Relaxed structures from a DFT study of these cases:
- C on Si's site with added H near the interface of Si4O5N2 on Si(001)
- C on Si's site near the interface of Si4O5N2 on Si(001)

They can include metastable forms and reference structures, such as a clean host or a free molecule. Learned potentials proposed many of the starting structures, and made any amorphous part.

A periodic cell (CH7N22O54Si153, charge -3), relaxed in r2SCAN:
237
Lattice="11.5491 0 0 0 11.5491 0 -0.5436 -0.5228 28.8671" pbc="T T T"
O 10.904 7.295 0.162
O 0.406 11.33 0.245
O 3.288 11.311 0.285
Si 10.314 11.419 0.502
Si 9.289 3.83 0.571
O 5.128 6.016 0.576
Si 4.551 7.527 0.64
Si 4.929 11.249 0.628
Si 2.195 3.555 0.662
Si 5.188 3.273 0.832
Si 9.462 7.45 1.022
Si 2.258 7.581 1.024
Si 1.838 11.344 1.104
Si 9.541 1.777 1.802
O 5.555 8.08 1.792
Si 5.45 5.228 2.031
Si 1.768 5.515 2.026
Si 9.534 9.59 1.96
Si 5.464 1.445 2.127
Si 1.815 1.82 2.219
Si 9.356 5.505 2.226
Si 5.522 9.661 2.28
Si 1.801 9.424 2.381
Si 7.558 1.719 3.24
Si 11.331 1.847 3.405
Si 7.36 5.605 3.409
Si 11.374 5.558 3.433
Si 7.597 9.647 3.387
Si 3.628 5.556 3.502
Si 11.317 9.453 3.521
Si 3.674 1.724 3.622
Si 3.676 9.558 3.737
Si 7.428 3.64 4.72
Si 7.464 7.604 4.718
Si 7.555 -0.065 4.814
Si 11.313 7.495 4.832
Si 11.332 11.443 4.8
Si 3.656 3.683 4.918
Si 11.327 3.693 4.865
Si 3.662 7.508 4.888
Si 3.621 11.445 5.05
Si 9.335 3.691 6.145
Si 1.704 3.682 6.242
Si 5.596 3.683 6.23
Si 1.698 7.534 6.203
Si 9.361 7.526 6.158
Si 5.605 7.556 6.202
Si 5.631 11.426 6.231
Si 9.434 11.435 6.205
Si 1.645 11.427 6.26
Si 9.34 5.607 7.534
Si 9.38 9.476 7.522
Si 1.683 1.778 7.618
Si 5.577 1.772 7.602
Si 9.374 1.796 7.569
Si 1.692 5.625 7.588
Si 5.585 5.628 7.57
Si 1.673 9.471 7.551
Si 5.571 9.486 7.565
Si 3.639 1.744 8.942
Si 11.293 1.799 8.93
Si 3.644 5.649 8.946
Si 11.273 5.601 8.897
Si 3.608 9.494 8.902
Si 7.479 9.492 8.945
Si 11.3 9.486 8.898
Si 7.466 1.741 8.985
Si 7.464 5.648 8.984
Si 11.279 7.55 10.214
Si 3.598 -0.172 10.325
Si 11.284 -0.128 10.268
Si 3.651 3.678 10.273
Si 7.485 3.683 10.296
Si 11.354 3.691 10.306
Si 3.587 7.603 10.3
Si 7.421 7.607 10.349
Si 7.418 -0.186 10.399
Si 1.642 -0.177 11.63
Si 9.416 3.647 11.629
Si 5.564 3.682 11.643
Si 1.616 7.564 11.591
Si 9.403 7.619 11.618
Si 9.402 -0.147 11.686
Si 1.756 3.654 11.665
Si 5.472 7.722 11.731
Si 5.455 11.313 11.792
Si 9.477 5.63 12.838
Si 1.755 5.626 12.95
Si 5.522 5.696 12.856
Si 1.652 9.456 12.915
Si 5.548 1.75 13.028
Si 1.753 1.715 13.056
Si 9.443 1.763 13.074
Si 9.382 9.503 13.075
Si 5.461 9.512 13.423
Si 7.515 5.781 14.043
Si -0.205 5.471 14.246
Si 3.702 5.761 14.327
Si -0.191 9.434 14.313
H 3.2 9.431 14.29
Si 7.477 1.729 14.396
Si -0.162 1.717 14.457
Si 3.691 1.681 14.462
Si 7.542 9.628 14.545
C 4.154 9.45 14.9
Si 7.348 3.869 15.295
Si -0.074 7.415 15.502
Si 7.584 7.548 15.602
Si 3.65 3.794 15.715
Si -0.141 -0.259 15.786
Si -0.22 3.649 15.827
Si 3.913 7.709 15.825
Si 3.901 11.169 15.785
Si 7.679 -0.018 16.068
Si 9.108 3.873 16.736
Si 5.637 4.466 16.795
Si 1.816 7.004 16.837
Si 9.555 7.102 16.758
Si 5.823 6.815 16.941
Si 1.867 0.01 16.951
H 2.019 1.507 16.964
Si 1.781 4.431 17.017
Si 5.658 -0.075 17.328
N 9.321 5.445 17.406
Si 9.735 -0.046 17.451
O 8.342 2.793 17.8
O 1.431 7.871 18.206
O 5.461 10.105 18.292
N 5.687 1.343 18.427
O 6.053 3.958 18.353
N 9.811 7.643 18.423
O 10.267 1.124 18.521
O 2.017 3.754 18.526
O 6.306 6.981 18.52
O 9.514 10.252 18.482
Si 6.929 2.613 18.595
Si 9.725 6.014 18.934
Si 1.883 -0.073 19.306
Si 9.419 8.945 19.42
O 11.147 5.433 19.462
N 3.595 -0.108 19.622
O 3.457 8.666 19.601
Si 4.472 9.938 19.587
Si 1.843 8.375 19.672
Si 4.572 1.32 19.774
N 1.087 1.489 19.892
Si 7.166 7.068 19.881
Si 10.91 1.328 20.004
Si 1.956 3.048 19.982
N 7.831 8.669 20.025
O 7.428 2.325 20.108
N 8.511 5.928 20.121
N 1.219 9.987 20.052
N 3.512 2.53 20.551
O 1.379 7.098 20.663
O 7.584 -0.302 20.82
Si 0.471 5.696 20.804
O 10.395 9.039 20.776
O 10.656 0.012 20.905
O 10.191 2.503 20.881
H 6.185 6.843 20.945
O 5.435 9.703 20.871
O 1.352 4.289 20.96
Si 7.046 9.742 21.082
Si 7.071 1.19 21.227
Si -0.067 10.201 21.169
N 5.391 1.163 21.343
Si 9.04 5.646 21.719
N 10.775 5.868 22.027
H 2.91 0.532 22.073
Si 3.895 1.616 22.053
Si 9.29 2.668 22.242
O 8.66 4.152 22.215
O 8.029 1.654 22.447
O 8.122 6.683 22.565
O 7.359 9.267 22.617
O 0.561 10.378 22.669
Si 7.253 7.81 23.319
O 5.66 7.429 23.361
O 10.207 2.441 23.547
O 3.962 2.049 23.629
H 1.256 4.718 23.742
Si 10.971 6.16 23.716
O 10.809 7.746 24.066
Si 1.021 10.892 24.16
H 7.091 4.372 24.334
N 0.869 5.46 24.309
O 3.238 8.079 24.322
O 2.529 -0.064 24.357
O 9.659 5.534 24.46
O 0.071 0.556 24.636
Si 4.722 7.508 24.681
Si 3.596 1.046 24.903
Si 10.498 1.672 24.938
N 7.846 7.744 24.923
N 0.887 9.482 25.116
N 7.12 4.947 25.164
Si 8.394 6.082 25.323
Si 10.912 8.756 25.34
O 4.925 0.272 25.408
O 4.615 6.019 25.355
O 9.797 9.919 25.422
Si 2.207 8.498 25.529
O 9.213 0.919 25.578
N 5.384 8.616 25.813
O 10.997 2.795 25.971
Si 1.351 5.547 25.97
Si 7.064 8.829 26.035
N 7.277 10.551 26.014
O 3.034 1.96 26.11
Si 5.741 5.136 26.165
O 1.815 7.078 26.204
Si 8.904 11.018 26.241
O 2.485 4.471 26.382
O 2.97 9.39 26.623
Si 5.932 -0.086 26.655
O 10.884 7.913 26.712
N 5.1 3.667 26.783
N 8.874 6.156 26.944
Si 3.406 3.286 27.016
N 0.004 5.258 27.005
Si 4.454 9.097 27.169
O 6.493 1.296 27.284
Si -0.396 3.616 27.356
O 6.3 6.038 27.403
Si 10.46 6.513 27.433
O 7.457 8.379 27.548
O 9.23 11.017 27.824
Si 6.075 2.745 27.936
N 5.097 10.532 27.872
Si 7.63 6.793 27.96
O 0.739 2.839 28.18
O 4.345 7.862 28.183
O 9.885 3.588 28.315
O 7.44 3.447 28.44
H 1.196 7.314 28.535
N 3.189 2.979 28.716

A periodic cell (CH7N22O54Si153, charge -1), relaxed in r2SCAN:
237
Lattice="11.5491 0 0 0 11.5491 0 -0.5436 -0.5228 28.8671" pbc="T T T"
O 10.919 7.301 0.163
O 3.306 11.349 0.326
O 0.4 11.376 0.305
Si 10.305 11.43 0.508
Si 9.305 3.849 0.57
O 5.138 6.039 0.595
Si 4.949 11.265 0.625
Si 2.2 3.566 0.651
Si 4.571 7.554 0.658
Si 5.199 3.291 0.829
Si 9.476 7.464 1.006
Si 2.271 7.614 1.021
Si 1.849 11.376 1.128
Si 9.563 1.805 1.82
O 5.556 8.092 1.84
Si 5.468 5.25 2.039
Si 1.795 5.545 2.017
Si 9.556 9.597 1.967
Si 5.49 1.471 2.146
Si 1.838 1.852 2.245
Si 9.38 5.532 2.225
Si 5.535 9.683 2.29
Si 1.819 9.449 2.388
Si 7.588 1.752 3.279
Si 11.35 1.891 3.426
Si 7.39 5.633 3.414
Si 11.404 5.588 3.426
Si 7.619 9.681 3.396
Si 3.647 5.585 3.508
Si 11.339 9.487 3.525
Si 3.699 1.754 3.642
Si 3.69 9.597 3.746
Si 7.501 3.692 4.747
Si 7.499 7.638 4.709
Si 11.358 -0.068 4.799
Si 7.586 -0.037 4.831
Si 11.354 7.527 4.818
Si 3.697 3.72 4.928
Si 11.371 3.745 4.87
Si 3.697 7.541 4.877
Si 3.64 -0.071 5.063
Si 9.406 7.573 6.147
Si 5.659 -0.083 6.233
Si 9.475 -0.063 6.218
Si 1.737 3.728 6.245
Si 5.647 3.72 6.225
Si 9.413 3.765 6.191
Si 1.734 7.57 6.191
Si 5.639 7.593 6.188
Si 1.665 -0.075 6.266
Si 1.707 9.51 7.543
Si 9.443 9.512 7.53
Si 1.713 1.829 7.619
Si 5.629 1.816 7.597
Si 9.451 1.853 7.585
Si 1.74 5.673 7.592
Si 5.649 5.674 7.569
Si 9.416 5.7 7.588
Si 5.615 9.518 7.558
Si 3.677 1.824 8.911
Si 3.695 5.685 8.925
Si 3.647 9.542 8.876
Si 7.53 9.526 8.925
Si 11.361 9.523 8.921
Si 7.533 1.824 8.959
Si 11.358 1.841 8.976
Si 7.516 5.707 8.994
Si 11.368 5.708 8.971
Si -0.186 -0.114 10.308
Si 3.657 -0.095 10.255
Si 7.532 -0.112 10.312
Si 3.682 3.736 10.273
Si 7.507 3.747 10.302
Si -0.173 3.761 10.319
Si 3.657 7.644 10.266
Si -0.139 7.664 10.348
Si 7.492 7.659 10.356
Si 5.566 -0.064 11.622
Si 9.43 3.684 11.633
Si 1.761 -0.078 11.65
Si 9.452 -0.149 11.688
Si 1.775 3.76 11.661
Si 5.582 3.786 11.66
Si 9.46 7.643 11.658
Si 1.812 7.683 11.744
Si 5.513 7.769 11.696
Si 9.464 5.646 12.872
Si 5.472 5.783 12.919
Si 1.746 1.828 13.037
Si 5.553 1.83 13
Si 9.437 1.77 13.039
Si 1.79 5.674 13.024
Si 9.455 9.509 13.114
Si 2.024 9.668 13.125
Si 5.388 9.717 13.142
Si 7.486 5.796 14.064
C 3.713 9.938 14.112
Si -0.214 5.456 14.259
Si -0.189 1.705 14.413
Si 7.477 1.716 14.361
Si 3.665 1.835 14.42
Si -0.046 9.434 14.407
Si 3.673 5.765 14.465
Si 7.453 9.61 14.518
H 3.713 9.026 14.772
Si 7.308 3.842 15.264
Si 3.733 -0.24 15.528
Si -0.095 7.363 15.56
Si 7.463 7.535 15.651
Si -0.181 -0.23 15.806
Si -0.284 3.585 15.812
Si 3.581 3.797 15.756
Si 7.617 -0.046 16.035
Si 3.702 7.476 16.137
Si 9.05 3.832 16.715
Si 5.614 4.369 16.796
Si 9.477 7.065 16.768
Si 1.824 0.039 16.934
H 1.954 1.535 17.012
Si 5.727 6.69 17.017
Si 1.673 6.765 17
Si 1.649 4.312 17.076
Si 5.544 -0.142 17.203
N 9.287 5.393 17.404
Si 9.669 -0.083 17.464
O 8.295 2.697 17.721
O 5.333 10.038 18.15
O 6.025 3.85 18.341
O 1.28 7.713 18.305
N 5.614 1.247 18.354
N 9.78 7.584 18.42
O 10.211 1.072 18.533
Si 6.89 2.494 18.538
O 1.95 3.611 18.542
O 9.477 10.184 18.452
O 6.286 6.849 18.563
Si 9.712 5.957 18.94
Si 1.841 -0.147 19.305
Si 9.391 8.886 19.416
O 11.135 5.384 19.474
O 3.395 8.589 19.548
Si 4.415 9.858 19.5
N 3.551 -0.185 19.589
Si 4.532 1.237 19.741
Si 1.79 8.29 19.709
N 1.04 1.393 19.913
Si 7.154 6.987 19.908
Si 10.863 1.26 20.019
O 7.421 2.198 20.033
Si 1.911 2.949 20.013
N 7.805 8.597 20.005
N 8.508 5.865 20.136
N 1.178 9.921 20.053
N 3.477 2.439 20.544
O 1.371 7.026 20.741
Si 0.454 5.627 20.828
O 10.363 8.978 20.773
O 5.407 9.632 20.763
O 7.569 11.166 20.794
O 10.591 -0.058 20.91
O 10.164 2.451 20.887
O 1.32 4.206 20.975
H 6.186 6.782 20.987
Si 7.006 9.672 21.042
Si 7.056 1.108 21.189
Si -0.106 10.148 21.175
N 5.376 1.09 21.296
Si 9.026 5.589 21.737
Si 3.892 1.538 22.035
N 10.757 5.806 22.046
H 2.929 0.435 22.079
Si 9.255 2.617 22.243
O 8.623 4.1 22.229
O 7.997 1.596 22.414
O 8.116 6.635 22.586
O 7.297 9.213 22.587
O 0.537 10.349 22.67
Si 7.231 7.768 23.313
O 5.642 7.378 23.38
O 3.962 2.002 23.605
O 10.168 2.403 23.553
H 1.31 4.76 23.731
Si 10.964 6.135 23.724
O 10.795 7.725 24.064
Si 1.012 10.872 24.154
H 7.076 4.37 24.349
N 0.87 5.452 24.323
O 3.23 8.074 24.342
O 2.52 -0.086 24.371
O 9.662 5.511 24.488
O 0.065 0.538 24.636
Si 4.71 7.496 24.696
Si 3.592 1.027 24.894
Si 10.494 1.653 24.939
N 7.837 7.734 24.921
N 0.88 9.467 25.122
N 7.113 4.942 25.181
Si 8.391 6.074 25.326
Si 10.906 8.739 25.333
O 4.925 0.265 25.416
O 4.599 6.019 25.396
O 9.791 9.903 25.434
Si 2.2 8.492 25.547
O 9.218 0.913 25.61
N 5.38 8.617 25.819
O 11.005 2.781 25.97
Si 1.356 5.544 25.974
Si 7.062 8.825 26.027
N 7.277 10.549 26.022
O 3.046 1.954 26.107
Si 5.739 5.139 26.18
O 1.822 7.071 26.233
Si 8.906 11.006 26.246
O 2.483 4.464 26.402
Si 5.938 -0.081 26.651
O 10.886 7.903 26.713
O 2.962 9.382 26.651
N 5.104 3.666 26.798
Si 3.41 3.278 27.009
N 0.008 5.25 27.013
N 8.871 6.151 26.954
Si 4.457 9.107 27.171
O 6.497 1.297 27.303
Si -0.392 3.609 27.344
O 6.298 6.03 27.43
Si 10.462 6.506 27.428
O 7.456 8.382 27.547
O 9.228 11.005 27.84
Si 6.085 2.75 27.934
N 5.1 10.545 27.879
Si 7.629 6.799 27.954
O 0.728 2.827 28.196
O 4.38 7.896 28.22
O 9.893 3.589 28.318
O 7.438 3.449 28.477
H 1.207 7.342 28.534
N 3.195 2.98 28.725

A periodic cell (CH7N22O54Si153, charge -1), relaxed in r2SCAN:
237
Lattice="11.5491 0 0 0 11.5491 0 -0.5436 -0.5228 28.8671" pbc="T T T"
O 10.917 7.291 0.158
O 3.309 11.325 0.335
O 0.402 11.352 0.309
Si 10.306 11.417 0.509
Si 9.306 3.839 0.57
O 5.156 6.024 0.601
Si 4.954 11.253 0.632
Si 2.199 3.555 0.65
Si 4.579 7.536 0.66
Si 5.196 3.282 0.826
Si 9.476 7.446 1.005
Si 2.279 7.585 1.027
Si 1.851 11.352 1.134
Si 9.568 1.79 1.823
O 5.567 8.075 1.839
Si 5.476 5.232 2.046
Si 1.798 5.52 2.033
Si 9.559 9.577 1.97
Si 5.492 1.461 2.144
Si 1.841 1.831 2.243
Si 9.386 5.514 2.232
Si 5.543 9.664 2.296
Si 1.823 9.421 2.39
Si 7.592 1.724 3.283
Si 11.356 1.861 3.429
Si 7.4 5.599 3.431
Si 11.405 5.555 3.444
Si 7.625 9.651 3.405
Si 3.655 5.557 3.519
Si 11.343 9.453 3.528
Si 3.702 1.727 3.643
Si 3.696 9.565 3.749
Si 7.507 7.606 4.724
Si 7.592 -0.067 4.837
Si 7.511 3.652 4.766
Si 11.358 7.497 4.83
Si 11.367 11.447 4.799
Si 3.705 3.687 4.937
Si 11.375 3.703 4.887
Si 3.704 7.512 4.888
Si 3.648 11.448 5.062
Si 9.485 -0.108 6.219
Si 5.652 3.675 6.24
Si 9.422 3.703 6.221
Si 1.74 7.536 6.204
Si 9.414 7.532 6.166
Si 5.646 7.557 6.202
Si 5.663 11.428 6.237
Si 1.673 -0.113 6.267
Si 1.747 3.685 6.259
Si 9.452 9.478 7.544
Si 1.727 1.78 7.632
Si 5.634 1.766 7.615
Si 9.464 1.776 7.62
Si 1.748 5.634 7.601
Si 5.657 5.632 7.578
Si 9.427 5.648 7.6
Si 1.715 9.479 7.553
Si 5.621 9.484 7.571
Si 3.684 1.758 8.937
Si 3.702 5.638 8.935
Si 3.653 9.502 8.891
Si 7.538 9.491 8.938
Si 11.371 9.49 8.937
Si 7.533 1.742 8.985
Si -0.163 1.767 9.007
Si 7.525 5.652 9.001
Si 11.378 5.656 8.983
Si 3.664 -0.158 10.302
Si -0.157 3.698 10.324
Si 3.69 3.681 10.276
Si 7.527 3.68 10.295
Si -0.131 7.623 10.344
Si 3.663 7.601 10.272
Si 7.506 7.616 10.348
Si -0.143 -0.18 10.376
Si 7.505 -0.182 10.377
Si 5.604 3.687 11.641
Si 9.445 3.653 11.632
Si 5.53 -0.198 11.728
Si 9.459 -0.154 11.711
Si 1.787 3.672 11.667
Si 1.811 7.609 11.744
Si 9.471 7.63 11.652
Si 5.534 7.7 11.684
Si 1.814 -0.204 11.761
Si 9.493 5.628 12.849
Si 5.516 5.696 12.849
Si 5.549 1.755 13.021
Si 1.811 5.603 12.993
Si 1.772 1.756 13.075
Si 9.444 1.772 13.075
Si 9.459 9.505 13.107
Si 2.081 9.483 13.259
Si 5.346 9.531 13.274
Si 7.511 5.805 14.017
Si -0.19 5.462 14.242
Si -0.171 1.719 14.444
Si 7.466 1.747 14.388
Si 3.727 5.802 14.357
Si -0.066 9.429 14.415
C 3.727 9.506 14.415
Si 3.686 1.711 14.467
Si 7.479 9.621 14.522
Si 7.293 3.903 15.269
Si -0.124 7.374 15.543
Si 7.494 7.548 15.599
Si 3.733 11.113 15.643
Si 3.61 3.813 15.693
Si -0.181 -0.225 15.817
Si -0.263 3.634 15.823
Si 3.702 7.952 15.9
Si 7.613 -0.017 16.047
Si 9.048 3.875 16.713
Si 5.566 4.511 16.775
Si 9.469 7.095 16.76
Si 1.819 0.071 16.945
H 1.966 1.568 16.944
Si 1.739 6.924 16.884
Si 5.679 6.885 16.929
H 3.52 9.132 16.887
Si 1.728 4.4 17.02
Si 5.561 -0.113 17.263
N 9.276 5.434 17.398
Si 9.664 -0.042 17.464
O 8.27 2.759 17.722
O 1.367 7.81 18.239
N 5.592 1.338 18.341
O 6.012 3.966 18.306
O 5.437 10.111 18.277
N 9.763 7.636 18.408
O 10.202 1.123 18.524
Si 6.856 2.594 18.53
O 1.982 3.725 18.513
O 6.291 6.982 18.48
O 9.465 10.237 18.462
Si 9.693 6.007 18.929
Si 1.842 -0.086 19.298
Si 9.377 8.934 19.416
O 11.12 5.437 19.45
N 3.553 -0.13 19.591
O 3.423 8.644 19.605
Si 4.435 9.919 19.566
Si 4.521 1.304 19.734
Si 1.81 8.353 19.68
N 1.041 1.473 19.879
Si 7.126 7.056 19.86
Si 10.866 1.318 20.005
O 7.374 2.29 20.032
Si 1.914 3.03 19.977
N 7.794 8.655 20.019
N 1.18 9.975 20.032
N 8.479 5.921 20.113
N 3.47 2.509 20.531
O 1.353 7.087 20.688
O 7.557 -0.316 20.793
Si 0.441 5.688 20.8
O 10.361 9.028 20.762
O 10.617 -0.001 20.902
O 10.153 2.499 20.877
O 1.314 4.274 20.946
H 6.141 6.818 20.919
O 5.401 9.692 20.85
Si 7.011 9.734 21.069
Si 7.036 1.177 21.179
Si -0.1 10.19 21.16
N 5.357 1.144 21.292
Si 9.01 5.643 21.712
Si 3.873 1.596 22.027
N 10.747 5.859 22.022
H 2.886 0.513 22.062
Si 9.248 2.666 22.235
O 8.624 4.153 22.213
O 7.98 1.659 22.403
O 8.102 6.683 22.566
O 7.329 9.27 22.608
O 0.541 10.365 22.658
Si 7.237 7.815 23.314
O 5.647 7.429 23.371
O 10.154 2.431 23.548
O 3.96 2.028 23.608
H 1.287 4.762 23.714
Si 10.957 6.159 23.706
O 10.795 7.746 24.063
Si 1.01 10.888 24.145
H 7.074 4.388 24.332
N 0.86 5.463 24.305
O 3.231 8.092 24.337
O 2.518 -0.069 24.359
O 9.654 5.533 24.466
O 0.057 0.554 24.615
Si 4.712 7.516 24.688
Si 3.591 1.041 24.888
Si 10.486 1.668 24.927
N 7.837 7.75 24.923
N 0.88 9.485 25.118
N 7.113 4.952 25.17
Si 8.388 6.088 25.316
Si 10.907 8.754 25.334
O 4.919 0.272 25.415
O 4.604 6.03 25.375
O 9.791 9.916 25.436
Si 2.198 8.504 25.541
O 9.213 0.922 25.603
N 5.379 8.622 25.827
O 11.003 2.787 25.965
Si 1.349 5.55 25.958
Si 7.061 8.833 26.037
N 7.275 10.556 26.029
O 3.042 1.962 26.105
Si 5.737 5.147 26.168
O 1.814 7.077 26.215
Si 8.904 11.018 26.247
O 2.48 4.473 26.39
Si 5.931 -0.078 26.653
O 10.886 7.912 26.712
O 2.958 9.381 26.656
N 5.101 3.675 26.794
N 8.87 6.157 26.944
Si 3.406 3.287 27.005
N 0.005 5.254 27.002
Si 4.452 9.104 27.177
O 6.489 1.301 27.301
Si -0.394 3.613 27.339
O 6.296 6.036 27.42
Si 10.461 6.511 27.421
O 7.457 8.383 27.555
O 9.233 11.014 27.84
Si 6.081 2.756 27.931
N 5.097 10.543 27.883
Si 7.63 6.796 27.951
O 0.725 2.831 28.194
O 4.373 7.89 28.225
O 9.89 3.589 28.314
O 7.436 3.446 28.482
H 1.217 7.303 28.537
N 3.192 2.981 28.722

A periodic cell (CH7N22O54Si153, charge +1), relaxed in r2SCAN:
237
Lattice="11.5491 0 0 0 11.5491 0 -0.5436 -0.5228 28.8671" pbc="T T T"
O 10.919 7.304 0.17
O 3.309 11.346 0.33
O 0.401 11.371 0.308
Si 10.307 11.429 0.504
Si 9.304 3.853 0.573
O 5.151 6.036 0.598
Si 4.952 11.265 0.625
Si 2.202 3.563 0.651
Si 4.576 7.548 0.658
Si 5.203 3.291 0.828
Si 9.473 7.461 1.008
Si 2.275 7.604 1.016
Si 1.851 11.37 1.127
Si 9.563 1.803 1.817
O 5.552 8.084 1.85
Si 5.473 5.247 2.041
Si 1.794 5.539 2.018
Si 9.555 9.595 1.963
Si 5.491 1.47 2.146
Si 1.838 1.846 2.242
Si 9.38 5.53 2.231
Si 5.536 9.678 2.288
Si 1.82 9.439 2.381
Si 7.589 1.745 3.274
Si 11.35 1.883 3.421
Si 7.392 5.625 3.42
Si 11.403 5.58 3.428
Si 7.619 9.674 3.391
Si 3.648 5.579 3.506
Si 11.339 9.478 3.516
Si 3.7 1.748 3.637
Si 3.689 9.59 3.741
Si 7.503 3.679 4.747
Si 7.498 7.633 4.706
Si 11.359 -0.079 4.788
Si 7.585 -0.045 4.824
Si 11.353 7.521 4.813
Si 3.697 3.712 4.923
Si 11.37 3.733 4.869
Si 3.696 7.535 4.872
Si 3.639 -0.078 5.055
Si 9.405 7.562 6.141
Si 5.657 -0.094 6.223
Si 9.476 -0.081 6.204
Si 1.738 3.717 6.239
Si 5.647 3.707 6.22
Si 9.414 3.743 6.194
Si 1.732 7.563 6.185
Si 5.638 7.585 6.182
Si 1.663 -0.085 6.255
Si 1.703 9.504 7.535
Si 9.44 9.502 7.523
Si 1.714 1.814 7.61
Si 5.628 1.8 7.591
Si 9.453 1.82 7.584
Si 1.737 5.664 7.581
Si 5.649 5.664 7.557
Si 9.416 5.686 7.577
Si 5.612 9.511 7.551
Si 3.676 1.802 8.902
Si 3.693 5.674 8.909
Si 3.643 9.534 8.866
Si 7.527 9.519 8.917
Si 11.358 9.515 8.913
Si 7.531 1.79 8.953
Si 11.365 1.809 8.972
Si 7.515 5.691 8.98
Si 11.365 5.694 8.958
Si 3.679 3.722 10.25
Si 3.652 7.633 10.248
Si -0.177 -0.139 10.325
Si 3.654 -0.113 10.255
Si 7.517 -0.137 10.328
Si -0.183 3.737 10.293
Si 7.519 3.723 10.274
Si 7.495 7.648 10.336
Si -0.145 7.654 10.329
Si 5.543 -0.106 11.647
Si 1.764 3.716 11.622
Si 5.593 3.737 11.616
Si 9.431 3.675 11.619
Si 9.459 7.652 11.642
Si 1.778 -0.118 11.677
Si 9.448 -0.136 11.69
Si 1.805 7.668 11.724
Si 5.513 7.76 11.668
Si 9.479 5.649 12.841
Si 5.54 5.748 12.835
Si 1.73 1.809 13.032
Si 5.551 1.808 12.995
Si 1.736 5.641 12.957
Si 9.425 1.787 13.051
Si 9.453 9.519 13.097
Si 2.023 9.607 13.165
Si 5.383 9.658 13.18
Si 7.509 5.807 14.037
C 3.713 9.79 14.246
Si -0.22 5.451 14.255
Si 3.69 5.58 14.268
Si -0.195 1.705 14.419
Si 7.457 1.731 14.379
Si 3.655 1.76 14.396
Si -0.065 9.467 14.404
Si 7.468 9.664 14.507
H 3.724 8.861 14.861
Si 7.309 3.884 15.256
Si -0.127 7.387 15.515
Si 3.723 -0.282 15.577
Si 7.543 7.58 15.58
Si 3.569 3.724 15.737
Si -0.191 -0.214 15.824
Si 11.231 3.595 15.806
Si 7.614 -0.018 16.059
Si 3.738 6.94 16.179
Si 9.029 3.86 16.741
Si 5.572 4.39 16.787
Si 9.493 7.084 16.798
Si 1.808 0.045 16.963
H 1.982 1.54 16.996
Si 1.57 6.791 17.015
Si 5.891 6.766 17.006
Si 1.645 4.274 17.059
Si 5.543 -0.125 17.23
N 9.284 5.422 17.416
Si 9.665 -0.058 17.485
O 8.263 2.736 17.733
O 5.316 10.036 18.143
O 5.99 3.881 18.314
O 1.308 7.791 18.277
N 5.602 1.272 18.36
N 9.788 7.61 18.432
O 10.202 1.107 18.536
O 1.958 3.636 18.533
O 9.477 10.202 18.458
Si 6.864 2.524 18.558
O 6.343 6.873 18.554
Si 9.715 5.98 18.963
Si 1.838 -0.123 19.333
Si 9.396 8.915 19.438
O 11.151 5.414 19.46
O 3.4 8.605 19.537
Si 4.416 9.879 19.517
N 3.55 -0.168 19.587
Si 1.795 8.325 19.725
Si 4.524 1.255 19.763
N 1.036 1.421 19.908
Si 7.177 7.014 19.947
Si 10.855 1.287 20.031
Si 1.913 2.97 20.021
N 7.809 8.625 20.019
O 7.385 2.248 20.051
N 8.514 5.881 20.148
N 1.181 9.944 20.068
N 3.476 2.462 20.544
O 1.373 7.045 20.71
O 7.56 -0.347 20.782
Si 0.452 5.647 20.836
O 10.373 8.997 20.781
O 5.413 9.653 20.765
O 10.59 -0.042 20.9
O 10.153 2.475 20.89
O 1.321 4.228 20.96
H 6.157 6.796 20.971
Si 7.011 9.706 21.063
Si 7.047 1.138 21.207
Si -0.104 10.172 21.201
N 5.366 1.103 21.307
Si 9.03 5.612 21.764
N 10.763 5.829 22.046
H 2.909 0.47 22.076
Si 3.885 1.562 22.057
O 8.62 4.122 22.234
Si 9.255 2.64 22.262
O 7.995 1.62 22.421
O 8.108 6.683 22.556
O 7.304 9.248 22.598
O 0.54 10.378 22.68
Si 7.231 7.798 23.33
O 5.645 7.409 23.375
O 3.965 2.02 23.619
O 10.177 2.419 23.556
Si 10.973 6.151 23.736
H 1.218 4.666 23.788
O 10.814 7.738 24.072
Si 1.017 10.893 24.176
N 0.873 5.454 24.322
O 3.233 8.092 24.339
O 2.528 -0.071 24.369
H 7.082 4.367 24.354
O 9.646 5.529 24.458
O 0.072 0.561 24.645
Si 4.711 7.509 24.697
Si 3.596 1.038 24.91
N 7.844 7.746 24.926
Si 10.495 1.669 24.951
N 0.885 9.484 25.129
N 7.113 4.953 25.177
Si 8.39 6.081 25.33
Si 10.912 8.754 25.345
O 4.93 0.276 25.42
O 4.601 6.027 25.385
O 9.796 9.916 25.429
Si 2.205 8.505 25.548
O 9.216 0.924 25.606
N 5.384 8.622 25.824
O 10.998 2.803 25.974
Si 1.359 5.553 25.98
Si 7.065 8.834 26.039
N 7.28 10.556 26.025
O 3.042 1.962 26.117
Si 5.737 5.147 26.176
O 1.816 7.082 26.221
Si 8.908 11.016 26.246
O 2.485 4.473 26.405
Si 5.943 -0.074 26.658
O 10.885 7.916 26.722
O 2.966 9.386 26.658
N 5.105 3.673 26.799
Si 3.412 3.288 27.015
N 0.013 5.261 27.021
N 8.877 6.155 26.953
Si 4.461 9.11 27.176
O 6.503 1.304 27.307
Si -0.39 3.621 27.353
O 6.298 6.039 27.424
Si 10.465 6.516 27.435
O 7.463 8.386 27.555
O 9.233 11.015 27.838
Si 6.089 2.757 27.932
N 5.105 10.549 27.884
Si 7.631 6.8 27.954
O 0.731 2.829 28.195
O 4.385 7.9 28.227
O 9.9 3.601 28.333
O 7.439 3.458 28.48
H 1.212 7.331 28.53
N 3.198 2.985 28.731
